Calculated properties

Within r2SCAN+rVV10, a tetragonal ZrSiS(001)/trigonal MgI$_{2}$(0001) stack is found to have a minimum interfacial distance of 3.83 Å and an interface dipole of 0.197 eV.
Ta4NiP (I422) was studied in DFT (r2SCAN), where its ΔH$_{f}$ equals -0.62 eV atom⁻¹.
a tetragonal Cu$_{2}$WS$_{4}$(001)/tetragonal WO$_{3}$(001) stack was studied in r2SCAN+rVV10, where its ideal work of separation (W$_{sep}$) equals 0.256 J m⁻², its minimum interfacial distance equals 3.04 Å and its interface dipole equals -0.460 eV.
hexagonal V$_{2}$AlC(0001) on cubic CaO(100) was studied in r2SCAN+rVV10 with HSE06 band edges (remark: this method failed a lab check: a barrier's change between two metals on one substrate), where its n-type Schottky barrier equals 1.69 eV and its p-type Schottky barrier equals 3.62 eV.
Sn(100) bonded to SrSnO$_{3}$(001) was studied in r2SCAN+rVV10, where its separation between the metal and substrate slabs equals 1.92 Å.
Within r2SCAN+rVV10, Ti(0001) bonded to LiYF$_{4}$(101) (remark: this method failed a lab check: a work of adhesion's change between two substrates) is found to have a separation work of 1.09 J m⁻², an adhesion work (no more than twice the surface energy of the metal) of 1.09 J m⁻² and a contact angle of 123 deg.
Within DFT (r2SCAN), Hf on SiGe(110) is found to have a specific interfacial energy of -0.629 J m⁻².
Ti$_{2}$AlN (P4/nmm, no. 129) was studied in DFT (r2SCAN), where its ΔH$_{f}$ equals -1.14 eV atom⁻¹.
Rh on a ZnSe(110) substrate was studied in r2SCAN with HSE06 band edges (remark: this method failed a lab check: a barrier's change between two contacts on one III–V crystal; this method failed a lab check: a barrier's change between two nitrides or other such compounds on Si or Ge), where its n-type Schottky barrier equals 0.936 eV and its p-type Schottky barrier equals 1.35 eV.
LaCoSi (P4/nmm, no. 129) was studied in DFT (r2SCAN), where its density equals 6.19 g/cm^3, its formation energy with respect to competing phases equals -69 meV atom⁻¹, its cohesion energy equals 5.08 eV atom⁻¹ and its electronic DOS g(E$_{F}$) equals 0.30 per eV per atom.
monolayer antimonene on Pt(110) was studied in r2SCAN+rVV10 with HSE06 band edges (remark: the sheet didn't stay whole; this method failed a lab check: a barrier's change between two contacts, against spectra), where its n-type Schottky barrier equals 0.823 eV and its p-type Schottky barrier equals 0.646 eV.
Within DFT (r2SCAN), CoNi$_{3}$Si$_{8}$ (P4/mmm, no. 123) is found to have a shear elastic modulus of 86 GPa and a modulus of elasticity in tension of 222 GPa.
Within r2SCAN+rVV10, the arsenene monolayer/NbSe$_{2}$ interface is found to have an unrelaxed interfacial cleavage energy of 0.306 J m⁻², a sheet-to-surface distance of 3.22 Å, a contact work function of 5.80 eV and a vacuum level (VL) shift due to the added sheet of -0.582 eV.
Within r2SCAN+rVV10 with HSE06 band edges, the trigonal SnS$_{2}$(0001)/rhombohedral Bi$_{2}$Se$_{3}$(0001) interface is found to have a valence band offset ΔE$_{v}$ (positive if lower in the substrate) of -1.37 eV and a conduction band offset ΔE$_{c}$ (positive if lower in the substrate) of 0.692 eV.
Within r2SCAN+rVV10, a cubic Ir(111)/monoclinic HgCdO$_{2}$(100) stack (remark: this method failed a lab check: work of separation) is found to have an ideal work of separation (W$_{sep}$) of 1.65 J m⁻².
Within r2SCAN+rVV10, Pm-3m FeRh(110) on P63/mmc MoSe2(0001) is found to have a minimum interfacial distance of 2.50 Å and an interface dipole of 0.364 eV.
the InAs–In$_{0.125}$Al$_{0.875}$As$_{0.4375}$Sb$_{0.5625}$ heterointerface, pseudomorphic on InP(001) was studied in HSE06+SOC, where its conduction band offset ΔE$_{c}$ (positive if lower in the first layer) equals 1.10 eV, its valence band offset ΔE$_{v}$ (positive if lower in the second layer) equals -0.0205 eV, its calculated bandgap of the first layer equals 0.319 eV and its calculated bandgap of the second layer equals 1.40 eV.
a TiSi$_{2}$(001) (Cmcm)/scheelite-type SrZnF$_{4}$(101) stack was studied in r2SCAN+rVV10 (remark: this method failed a lab check: work of separation), where its ideal work of separation (W$_{sep}$) equals 1.15 J m⁻².
the cubic AgCl(110)/cubic Y$_{2}$O$_{3}$(110) interface was studied in r2SCAN+rVV10 with HSE06 band edges, where its valence band offset ΔE$_{v}$ (positive if lower in the substrate) equals 1.52 eV and its conduction band offset ΔE$_{c}$ (positive if lower in the substrate) equals -1.80 eV.
Within r2SCAN+rVV10 with HSE06 band edges, the orthorhombic MgGeN$_{2}$(100)/trigonal CaMg$_{2}$N$_{2}$(10$\bar{1}$1) interface is found to have a valence band offset ΔE$_{v}$ (positive if lower in the substrate) of -1.04 eV and a conduction band offset ΔE$_{c}$ (positive if lower in the substrate) of -0.182 eV.
Within r2SCAN+rVV10, I4/mcm TiSb2(112) on F-43m ZnS(110) is found to have a minimum interfacial distance of 2.50 Å and an interface dipole of -0.301 eV.
Within r2SCAN+rVV10 with HSE06 band edges, the tetragonal BaS$_{3}$(001)/orthorhombic CaSc$_{2}$O$_{4}$(001) interface is found to have a valence band offset ΔE$_{v}$ (positive if lower in the substrate) of 1.32 eV and a conduction band offset ΔE$_{c}$ (positive if lower in the substrate) of -1.42 eV.
Fd-3m YPt2(100) on Ibam SiSe2(010) was studied in r2SCAN+rVV10 with HSE06 band edges (remark: this method failed a lab check: a barrier's change between two metals on one substrate), where its n-type Schottky barrier equals 0.830 eV and its p-type Schottky barrier equals 1.83 eV.
Within r2SCAN+rVV10 with HSE06 band edges, 1L-HfS$_{2}$/1L-PtTe$_{2}$ (remark: unreliable, as it has next to no gap; this method failed a lab check: barrier for holes) is found to have a valence band offset ΔE$_{v}$ (positive if lower in the top layer) of 2.07 eV.